Calculated properties

The (10-10) surface of hexagonal CoTi5 (P6_3/mmc, #194) (14.1 Å film) was studied in DFT (r2SCAN), where its surface energy equals 1.8 J m⁻².

Within r²SCAN+rVV10, the (100) surface of Cs2PdTe2 (Immm) (6.1 Å film) is found to have a surface energy of 0.6 J m⁻².

The (110) surface of YTi2Co3 (P4/mmm) (8.4 Å film) was studied in r²SCAN+rVV10, where its surface energy equals 1.9 J m⁻².

The (110) surface of PtAu3 (P4/mmm) (8.1 Å film) was studied in r²SCAN+rVV10 (remark: doubtful: it includes the strain energy of another functional's geometry), where its surface energy equals 1.6 J m⁻².

Within PET-OMat-S (machine-learned potential), the (110) surface of SnSe (I4/mmm) (9.1 Å film) is found to have a surface energy of 0.2 J m⁻².

The (10-11) surface of rhombohedral In2Te3 (R-3c, #167) (9.2 Å film) was studied in vdW-DF (remark: doubtful: it includes the strain energy of another functional's geometry), where its surface energy equals -0.1 J m⁻².

The (11-20) surface of rhombohedral ordered ZnS0.5Te0.5 (R3m, #160) (8.1 Å film) was studied in DFT (PBEsol), where its surface energy equals 0.3 J m⁻².

Within DFT (PBEsol), the (100) surface of tetragonal Al2Zn2Sm (I4/mmm, #139) (6.2 Å film) (remark: not the ground state) is found to have a surface energy of 1.3 J m⁻².

The (0001) surface of RhPd2In6 (P-3m1) (10.8 Å film) was studied in DFT (r2SCAN), where its surface energy equals 0.8 J m⁻².

The (010) surface of monoclinic InAgMgSe3 (Cm, #8) (6.4 Å film) was studied in DFT (PBEsol), where its surface energy equals 0.4 J m⁻².

The (101) surface of Ba5Mg4Ga (P4/mmm) (8.1 Å film) was studied in hybrid DFT (HSE06) (remark: doubtful: it includes the strain energy of another functional's geometry), where its surface energy equals 0.4 J m⁻².

Within DFT (r2SCAN), the (10-11) surface of rhombohedral BaLi4As2 (R-3m, #166) (11.4 Å film) is found to have a surface energy of 0.5 J m⁻².

Within DFT (PBEsol), the (11-20) surface of hexagonal BiCuBa (P-6m2, #187) (11.6 Å film) is found to have a surface energy of 0.7 J m⁻².

Within DFT (PBEsol), the (11-20) surface of InGa3N2As2 (P3m1) (3.6 Å film) (remark: doubtful: the cells may differ in a second way, such as a distortion that only some of them made, so their differences needn't come from the stated change) is found to have a surface energy of 0.0 J m⁻².

Within hybrid DFT (HSE06), the (100) surface of tetragonal Au2Pd5V (I4/mmm, #139) (7.9 Å film) (remark: doubtful: it includes the strain energy of another functional's geometry) is found to have a surface energy of 1.1 J m⁻².

Within r²SCAN+rVV10, the (0001) surface of rhombohedral Mn2MgF6 (R-3, #148) (15.2 Å film) (remark: doubtful: the cell's symmetry or starting geometry may have kept it from a lower structure) is found to have a surface energy of 0.4 J m⁻².

Within r²SCAN+D3(BJ), the (100) surface of SrAg2GaS4 (I-42m) (10.1 Å film) (remark: doubtful: it includes the strain energy of another functional's geometry) is found to have a surface energy of 0.6 J m⁻².

Within DFT (PBEsol), the (001) surface of SbVO4 (P21/c) (7.7 Å film) (remark: not the ground state) is found to have a surface energy of 0.3 J m⁻².

The (11-20) surface of trigonal K3Cl2I (P-3m1, #164) (9.2 Å film) was studied in hybrid DFT (HSE06), where its surface energy equals 0.2 J m⁻².

The (110) surface of tetragonal Al5CoIr4 (P4/mmm, #123) (8.4 Å film) was studied in PET-OMat-S (machine-learned potential), where its surface energy equals 1.9 J m⁻².

Within DFT-LDA, the (110) surface of tetragonal PtRhScY (P4mm, #99) (9.4 Å film) (remark: doubtful: it includes the strain energy of another functional's geometry) is found to have a surface energy of 1.4 J m⁻².

Within DFT (PBEsol), the (11-20) surface of trigonal Al2MoZr3N2 (P3m1, #156) (7.9 Å film) is found to have a surface energy of 2.0 J m⁻².

Within DFT (r2SCAN), the (11-20) surface of rhombohedral Al3Ag5 (R3m, #160) (7.3 Å film) is found to have a surface energy of 1.0 J m⁻².

The (010) surface of monoclinic Al2InScN4 (C2/m, #12) (6.1 Å film) was studied in DFT (r2SCAN), where its surface energy equals 2.2 J m⁻².